Calculated properties

Task: estimate the r²SCAN on r²SCAN+rVV10 geometries result for a free-standing (001) film of 6 cation layers cut from monoclinic (P21/c) ZrO2 (with 1 HCl taken up on each face per 27 Å² cell) (remark: not checked against measurements).
Answer: surface energy (mean of both faces, relative to the crystal and free HCl at 0 K) 0.43 J/m2, energy relative to the bulk monoclinic (P21/c) phase and free HCl at 0 K 121.5 meV per cation and energy change from the bare film (per HCl taken up, negative if favorable) -1.918 eV

Task: estimate the r²SCAN+rVV10 result for a substrate-free Hf₀.₅Zr₀.₅O₂ film 5 cation layers thick, cut parallel to the (111) plane of the monoclinic P21/c crystal (Hf and Zr in alternate planes, with 1 H2O taken up on each face per 49 Å² cell) (remark: this method missed its lab check).
Answer: surface energy (mean of both faces, relative to the crystal and free H2O at 0 K) 1.05 J/m2 and energy change from the bare film (per H2O taken up, negative if favorable) -1.807 eV

Q: What does one-shot HSE06 on r²SCAN+rVV10 orbitals and geometries give for a substrate-free HfO₂ film 6 cation layers thick, cut parallel to the (010) plane of the monoclinic P21/c crystal (with 1 × (O added as a peroxide) on each face per 26 Å² cell) (remark: not checked against measurements)?
A: The surface energy (mean of both faces, relative to the crystal and free O2 at 0 K) is 1.51 J/m2, the energy relative to the bulk monoclinic (P21/c) phase and free O2 at 0 K is 415.2 meV per cation, the energy change from the bare film (per O added as a peroxide, taking up O2, negative if favorable) is 0.135 eV and the change in ionisation energy from the bare film (from the bulk band edge, mean of both faces) is -0.10 eV.

Q: What does r²SCAN+rVV10//rev-vdW-DF2 give for the (011) surface of Ni2Si (Pnma) (outer planes as cut: Ni2/Si2/Si2/Ni2 at depths of 0.0/0.2/1.1/1.2 Å, axes: 5.0 × 3.7 × 7.0 Å) (remark: not checked against measurements)?
A: The surface energy (at mid-range chemical potentials) is 2.57 J/m2.

Task: estimate the PBEsol on r²SCAN+rVV10 geometries result for anatase TiO₂ (110) (bulk I41/amd, free-standing slab, 12 cation layers) (bare) (remark: not checked against measurements).
Answer: surface energy (mean of both faces) 1.19 J/m2 and magnitude of the difference between its faces' vacuum levels 0.01 eV